{"compound": "Ir(EtCp)(CO)2 adsorbed on Ir(111) precovered with 1.9 (EtCp) per nm²", "system": "1.61 nm² cell", "method": "rev-vdW-DF2", "remark": "an adsorbate's ring lies on the surface, and has nearly left its metal", "nearest-neighbour distance from adsorbate Ir to surface Ir [Å]": 2.58, "d_min(C–Ir), adsorbate C to surface Ir [Å]": 1.97, "largest C-C bond length inside the adsorbate [Å]": 1.54, "longest Ir-C bond length in the adsorbate [Å]": 2.15, "longest C-O bond length in the adsorbate [Å]": 1.20}